Computed values

Compound; System; Functional; Remark; Result
Al-N bond-breaking step in wet etching by aqueous HF2⁻ (with AlN in alkali modeled as the [Al(OH)3-NH2]⁻ cluster); plus 3 explicit H2O, etchant conc. 1 M, route beginning with attachment of the incoming group to the metal; ωB97M-V/SMD//B3LYP-D4; "this method missed its lab check; continuum solvation is poor at so high a charge; includes the metal's uptake of water; the metal may hold too few waters"; "electronic energy of the pre-reaction complex with respect to the separated reactants -121.7 kJ/mol; TS1 electronic energy relative to the free reactants (Al-F bond forms) -110.5 kJ/mol; electronic energy of the intermediate (bond intact, new non-water ligand on the metal) relative to separated reactants -158.5 kJ/mol; TS2 electronic energy (Al-N bond breaks, vs. free reactants) -132.8 kJ/mol; electronic energy change from the isolated reactants to the product complex -145.1 kJ/mol"
HF-mediated Si–O bond scission in the SiO2 model cluster Si(OSiH3)2(OCH3)-OSiH3 in water; extra explicit waters: 3, etchant: 1 M, mechanism: associative; ωB97M-V/SMD//B3LYP-D4; this method missed its lab check; "electronic energy of the pre-reaction complex with respect to the separated reactants -30.9 kJ/mol; ΔEel(separated reactants → TS1, Si–F formation + H transfer) 0.5 kJ/mol; electronic energy of adduct IM1 with respect to the separated reactants -21.1 kJ/mol; electronic energy of TS2 (H transfer) relative to the separated reactants -18.2 kJ/mol; E_elec rel. to isolated reactants (2nd intermediate, adduct) -25.8 kJ/mol; third-step (Si–O bond scission) transition-state electronic energy relative to the reactants at infinite separation -23.7 kJ/mol"
the aqueous cleavage of the Si-O bond of Si(OSiH3)2(OH)-OSiH3 (a cluster model of SiO2) by HF2⁻ with NH4⁺; 3 further explicit waters, etchant at 1 mol/L, its parts already together, associative path; ωB97M-V/SMD//B3LYP-D4; this method missed its lab check; "electronic energy of the pre-reaction complex with respect to the separated reactants -42.9 kJ/mol; TS1 electronic energy relative to the free reactants (Si-F bond forms) -21.4 kJ/mol; electronic energy of adduct IM1 with respect to the separated reactants -41.9 kJ/mol; electronic energy of TS2 (H transfer) relative to the separated reactants -25.5 kJ/mol; E_elec rel. to isolated reactants (2nd intermediate, adduct) -35.2 kJ/mol; third-step (Si–O bond scission) transition-state electronic energy relative to the reactants at infinite separation -28.9 kJ/mol"
aqueous-phase reaction of H3PO4, aided by H3O⁺, with the silicon nitride model compound Si(NH2)2F-NHSiH3 to break the Si–N bond; 3 additional explicit water molecules, 1 M preassociated etchant, associative pathway; ωB97M-V/SMD//B3LYP-D4; this method missed its lab check; "electronic energy of the pre-reaction complex with respect to the separated reactants -85.4 kJ/mol; TS1 electronic energy relative to the free reactants (Si-O bond forms) -82.9 kJ/mol; electronic energy of adduct IM1 with respect to the separated reactants -116.0 kJ/mol; Eel(TS2, 3 H transfers) − Eel(separated reactants) -106.1 kJ/mol; E_elec rel. to isolated reactants (2nd intermediate, adduct) -163.3 kJ/mol; third-transition-state electronic energy ΔE measured from the isolated reactants (Si–O bond making) -122.7 kJ/mol"
Si–Si cleavage step in silicon wet etching by aqueous OH⁻ with N(CH3)4⁺ (cluster model Si(SiH3)(OH)2-SiH3); 3 additional explicit water molecules, 1 M preassociated etchant, associative pathway; ωB97M-V/SMD//B3LYP-D4; this method missed its lab check; "electronic energy of the pre-reaction complex with respect to the separated reactants -87.6 kJ/mol; TS1 electronic energy relative to the free reactants (Si-O bond forms) -49.3 kJ/mol; electronic energy of adduct IM1 with respect to the separated reactants -71.8 kJ/mol; Eel(TS2, Si–Si breaking) − Eel(separated reactants) -74.9 kJ/mol; electronic energy of the second intermediate (bond cleaved, new group on the central atom) relative to the separated reactants -96.7 kJ/mol; electronic energy of the third transition state (hydrogen transfer) with respect to the separated reactants -82.2 kJ/mol"
aqueous cleavage of the Si-O bond of Si(OH)2-O in the ring Si(OH)2O(SiH2O)4 (a cluster model of SiO2) by OH⁻; extra explicit waters: 3, etchant: 1 M, mechanism: associative; ωB97M-V/SMD//B3LYP-D4; this method missed its lab check; "electronic energy of the pre-reaction complex with respect to the separated reactants -98.3 kJ/mol; ΔEel(separated reactants → TS1, Si–O formation + H transfer) -45.1 kJ/mol; electronic energy of the intermediate adduct with respect to the isolated reactants -97.8 kJ/mol; TS2 electronic energy (Si-O bond breaks, vs. free reactants) -61.4 kJ/mol; electronic energy change from the isolated reactants to the product complex -101.7 kJ/mol"
splitting of the silicon model compound Si(SiH3)(OH)2-SiH3 at the Si-Si bond by HF in water; extra explicit waters: 3, etchant: 1 M, mechanism: associative; ωB97M-V/SMD//B3LYP-D4; this method missed its lab check; "electronic energy of the pre-reaction complex with respect to the separated reactants -34.8 kJ/mol; electronic energy ΔE of transition state 1 (2 hydrogen transfers and Si–F bond formation) referenced to the free reactants -1.1 kJ/mol; electronic energy of the intermediate adduct with respect to the isolated reactants -21.1 kJ/mol; electronic energy of the second transition state relative to the separated reactants (Si-Si breaks and 2 H transfers) 9.1 kJ/mol; electronic energy change from the isolated reactants to the product complex -163.8 kJ/mol"
aqueous cleavage of the Si-C bond of Si(OH)3-C≡CH (a cluster model of a low-k film, as made or after a plasma) by HF2⁻; extra explicit waters: 3, etchant: 1 M, mechanism: associative; ωB97M-V/SMD//B3LYP-D4; this method missed its lab check; "electronic energy of the pre-reaction complex with respect to the separated reactants -61.0 kJ/mol; TS1 electronic energy relative to the free reactants (Si-F bond forms) -18.3 kJ/mol; electronic energy of adduct IM1 with respect to the separated reactants -45.6 kJ/mol; TS2 electronic energy (Si-C bond breaks, vs. free reactants) -12.3 kJ/mol; electronic energy of the second intermediate (bond cleaved, new group on the central atom) relative to the separated reactants -27.2 kJ/mol; electronic energy of the third transition state (2 hydrogen transfers) with respect to the isolated reactants -17.0 kJ/mol"
aqueous-phase Zn–O bond scission by HBr in the Zn(OH)(H2O)2–OZn(OH)(H2O)2 cluster model of In-, Ga-, Zn- or Sn-based oxides (IGZO, ITO, etc.); reactants plus 3 explicit H2O, preformed etchant complex conc. 1 M, incoming group attaches to the metal first; ωB97M-V/SMD//B3LYP-D4; "this method missed its lab check; includes the metal's uptake of water; the metal may hold too few waters; forms with a further bridge, which can be much lower, were left out"; "electronic energy of the pre-reaction complex with respect to the separated reactants -139.2 kJ/mol; electronic energy of the first transition state relative to the separated reactants (Zn-Br forms and Zn-O breaks) -124.5 kJ/mol; electronic energy of the intermediate (bond intact, new non-water ligand on the metal) relative to separated reactants -163.0 kJ/mol; electronic energy of the second transition state relative to the separated reactants (Zn-O forms and Zn-O breaks) -120.8 kJ/mol; electronic energy change from the isolated reactants to the product complex -145.3 kJ/mol"
breaking of the zinc–oxygen bond by aqueous HF2⁻ in the Zn(OH)(H2O)2–OIn(OH)2(H2O) cluster model of indium, gallium, zinc or tin oxide (for example IGZO or ITO); plus 3 explicit H2O, etchant conc. 1 M, route beginning with attachment of the incoming group to the metal; ωB97M-V/SMD//B3LYP-D4; "this method missed its lab check; includes the metal's uptake of water; the metal may hold too few waters; forms with a further bridge, which can be much lower, were left out"; "electronic energy of the pre-reaction complex with respect to the separated reactants -113.3 kJ/mol; TS1 electronic energy relative to the free reactants (Zn-F bond forms) -87.0 kJ/mol; ΔEel(INT1, bond intact, new non-aqua ligand on the metal) vs. separated reactants -127.7 kJ/mol; relative electronic energy of TS2 (Zn–F bond forming, separated reactants = 0) -105.0 kJ/mol; ΔEel of INT2 vs. separated reactants (scissile bond intact, new non-aqua ligand on the metal) -113.4 kJ/mol; third-step (Zn–O bond scission) transition-state electronic energy relative to the reactants at infinite separation -80.5 kJ/mol"
H3PO4-promoted Si–N hydrolysis of the silicon nitride model cluster Si(NH2)F2-N(SiH3)2 in water; extra explicit waters: 3, etchant: 1 M, mechanism: associative; ωB97M-V/SMD//B3LYP-D4; this method missed its lab check; "electronic energy of the pre-reaction complex with respect to the separated reactants -25.9 kJ/mol; TS1 electronic energy relative to the free reactants (Si-O bond forms) -25.3 kJ/mol; electronic energy of adduct IM1 with respect to the separated reactants -58.8 kJ/mol; electronic energy of TS2 (H transfer) relative to the separated reactants -58.8 kJ/mol; E_elec rel. to isolated reactants (2nd intermediate, adduct) -93.8 kJ/mol; third-transition-state electronic energy ΔE measured from the isolated reactants (Si–O bond making) -73.6 kJ/mol"
the aqueous cleavage of the Si-O bond of Si(OH)3-OSiH3 (a cluster model of SiO2) by H2F3⁻; 3 further explicit waters, etchant at 1 mol/L, associative path; ωB97M-V/SMD//B3LYP-D4; this method missed its lab check; "electronic energy of the pre-reaction complex with respect to the separated reactants -63.9 kJ/mol; ΔEel(separated reactants → TS1, Si–F formation + H transfer) -25.0 kJ/mol; electronic energy of adduct IM1 with respect to the separated reactants -57.2 kJ/mol; electronic energy of TS2 (H transfer) relative to the separated reactants -43.0 kJ/mol; E_elec rel. to isolated reactants (2nd intermediate, adduct) -54.0 kJ/mol; electronic energy of the third transition state (hydrogen transfer) with respect to the separated reactants -37.3 kJ/mol"